Calculated properties

Calculations on MgGa2Te4 (space group I-4) with derived from HSE06, and from the study of doping limits (r2SCAN+rVV10, against HSE06's band edges) yield a separation of the n-type and p-type Fermi-level pinning energies of 0.81 eV.
Calculations on Ge1 Se4 Zn2 (space group I-4) with derived from HSE06, and from the study of doping limits (r2SCAN+rVV10, against HSE06's band edges) yield a separation of the n-type and p-type Fermi-level pinning energies of 1.49 eV.
With derived from HSE06, and from the study of doping limits (r2SCAN, against HSE06's band edges), we obtain for Ge1 Mg2 Se4 (space group Pnma) a separation of the n-type and p-type Fermi-level pinning energies of 1.94 eV.
Calculations on Br1 P1 S2 Zn4 (space group I-4) with derived from HSE06, and from the study of doping limits (r2SCAN, against HSE06's band edges) yield a separation of the n-type and p-type Fermi-level pinning energies of 0.55 eV.
Calculations on Ga1 Mg2 Na1 Te4 (space group I-42m) with derived from HSE06, and from the study of doping limits (r2SCAN+rVV10, against HSE06's band edges) yield a separation of the n-type and p-type Fermi-level pinning energies of 0.94 eV.
Calculations on AgAl5S8 (space group P-42m) with derived from HSE06, and from the study of doping limits (r2SCAN+rVV10, against HSE06's band edges) yield a separation of the n-type and p-type Fermi-level pinning energies of 1.23 eV.
With derived from HSE06, and from the study of doping limits (r2SCAN, against HSE06's band edges), we obtain for Ba1 Cs2 Si2 Sr1 Te6 (space group C2) a separation of the n-type and p-type Fermi-level pinning energies of 0.67 eV.
With derived from HSE06, and from the study of doping limits (r2SCAN+rVV10, against HSE06's band edges), we obtain for Li1 S4 Tl1 Zn2 (space group I-42m) a separation of the n-type and p-type Fermi-level pinning energies of 0.73 eV.
Calculations on CaY3ZnInSe8 (space group Pmn21) with derived from HSE06, and from the study of doping limits (r2SCAN+rVV10, against HSE06's band edges) yield a separation of the n-type and p-type Fermi-level pinning energies of 0.61 eV.
With derived from HSE06, and from the study of doping limits (r2SCAN, against HSE06's band edges), we obtain for RhGeTe (space group Pbca) a separation of the n-type and p-type Fermi-level pinning energies of 1.49 eV.
Calculations on Al1 Mg2 Na1 Te4 (space group Pc) with derived from HSE06, and from the study of doping limits (r2SCAN+rVV10, against HSE06's band edges) yield a separation of the n-type and p-type Fermi-level pinning energies of 1.01 eV.
With derived from HSE06, and from the study of doping limits (r2SCAN+rVV10, against HSE06's band edges), we obtain for Al2 Mg5 Se4 Te4 (space group I-4m2) a separation of the n-type and p-type Fermi-level pinning energies of 1.14 eV.
Calculations on Ag1 Cl2 S1 Sc1 (space group P2<sub>1</sub>/m) with derived from HSE06, and from the study of doping limits (r2SCAN+rVV10, against HSE06's band edges) yield a separation of the n-type and p-type Fermi-level pinning energies of 0.83 eV.
Calculations on Ag1 Al2 Li1 O8 Zn4 (space group Pc) with derived from HSE06, and from the study of doping limits (r2SCAN, against HSE06's band edges) yield a separation of the n-type and p-type Fermi-level pinning energies of 0.32 eV.
With derived from HSE06, and from the study of doping limits (r2SCAN, against HSE06's band edges), we obtain for Cd1 Ge2 Li4 Se6 Te1 (space group Cc) a separation of the n-type and p-type Fermi-level pinning energies of 0.74 eV.
Calculations on Hg1 Te2 Zn1 (space group P-4m2) with derived from HSE06, and from the study of doping limits (r2SCAN+rVV10, against HSE06's band edges) yield a separation of the n-type and p-type Fermi-level pinning energies of 1.37 eV.
Calculations on Ga1 Hg1 Sb1 Te1 (space group R3m) with derived from HSE06, and from the study of doping limits (r2SCAN+rVV10, against HSE06's band edges) yield a separation of the n-type and p-type Fermi-level pinning energies of 0.39 eV.
Calculations on CuAlGe2N4 (space group Pc) with derived from HSE06, and from the study of doping limits (r2SCAN, against HSE06's band edges) yield a separation of the n-type and p-type Fermi-level pinning energies of 0.87 eV.
With derived from HSE06, and from the study of doping limits (r2SCAN, against HSE06's band edges), we obtain for chalcopyrite MgSiAs2 (space group I-42d) a separation of the n-type and p-type Fermi-level pinning energies of 1.70 eV.
Calculations on In1 Li1 Se3 Si1 Te1 (space group P1) with derived from HSE06, and from the study of doping limits (r2SCAN+rVV10, against HSE06's band edges) yield a separation of the n-type and p-type Fermi-level pinning energies of 0.71 eV.
With derived from HSE06, and from the study of doping limits (r2SCAN+rVV10, against HSE06's band edges), we obtain for Mg4TeSe3 (space group R3m) a separation of the n-type and p-type Fermi-level pinning energies of 3.15 eV.
With derived from HSE06, and from the study of doping limits (r2SCAN, against HSE06's band edges), we obtain for Mo1 N4 Zn3 (space group Pmn2<sub>1</sub>) a separation of the n-type and p-type Fermi-level pinning energies of 2.37 eV.
With derived from HSE06, and from the study of doping limits (r2SCAN, against HSE06's band edges), we obtain for Ge1 Li2 Se3 (space group Cmc2<sub>1</sub>) a separation of the n-type and p-type Fermi-level pinning energies of 1.69 eV.
With derived from HSE06, and from the study of doping limits (r2SCAN+rVV10, against HSE06's band edges), we obtain for Hg1 Mg3 Se4 (space group Pmn2<sub>1</sub>) a separation of the n-type and p-type Fermi-level pinning energies of 2.20 eV.